Calculated properties

When the reaction Al(C2H5)3Cl* → Al(C2H5)3* + Cl* on Al-terminated D023-ZrAl3(110) is calculated with harmonic transition-state theory on RPBE//rev-vdW-DF2 (remark: only an estimate, as no saddle converged; further bonds break past the saddle), the log₁₀ of the forward rate constant kf (s⁻¹) at 200 °C is 9.9, the log₁₀ of the forward rate constant kf (s⁻¹) at 300 °C is 10.5, the log₁₀ of the forward rate constant kf (s⁻¹) at 400 °C is 10.9 and the log10(k_rev/s⁻¹) at 300 °C, per site at unit coverages is 10.7.